Calculated properties

trigonal Ca-Mg-Al compound CaMg3Al8 (P3m1), V_Al (q = 0) (site 4 of 4), 36 atoms per supercell by PBEsol+D3(BJ) → average DOS within approximately ±0.4 eV of the Fermi level 0.446 states/eV per atom
trigonal Co-Al compound CoAl(11-20) surface (P3m1), 8.0 Å thick film by PBEsol → total magnetic moment per atom 0.5 μB/atom
tetragonal ordered Mg0.4Cd0.6Te(100) surface (I-4m2), 9.2 Å thick film by PBEsol+D3(BJ) (remark: doubtful: it includes the strain energy of another functional's geometry) → E_surf 0.5 J/m^2
tetragonal Nb2PdSi2 (niobium palladium silicide) (P4/mbm), (100) slab, 12.8 Å thick film by HSE06 → work function φ 3.7 eV
delafossite CuInO2, Ca_In, 1 of 7 replaced by r2SCAN → a-axis lattice constant 3.324 angstrom, unit-cell edge length c 17.36 angstrom, average bond length at the dopant site (6 nearest neighbors) 2.324 angstrom, lattice volume change on a per-atom basis 1.252 %
α-BW(100) surface (I41/amd), 6.2 Å thick film by r2SCAN+SOC → average DOS within approximately ±0.2 eV of the Fermi level 0.493 states/eV per atom
tetragonal ordered Mg0.5Zn0.5O(100) surface (P-4m2), 8.1 Å thick film by PBEsol → VBM depth below vacuum 5.6 eV
monoclinic As2PRb6Tl3 (C2) by MACE-MPA-0+D3(BJ) (machine-learned potential) → mean atomic volume 37 Å³ per atom
cubic Cu3SbSe4 (P-43m), P_Se, 1 of 16 replaced by PET-MAD-S 1.6 (machine-learned potential) → substitution energy 0.6 eV
L12 Pt3Ti by HSE06 (remark: doubtful: it includes the strain energy of another functional's geometry) → enthalpy of formation -1.0 eV per atom
rhombohedral Ge2MnSe4 (R-3m), Re_Mn, 1 of 4 replaced by HSE06 → total magnetic moment per cell 13.83 Bohr magnetons, largest atomic spin magnetic moment 4.338 Bohr magnetons
monoclinic Cu-Al compound Cu4Al (P21/m) by r2SCAN → enthalpy of formation -0.2 eV per atom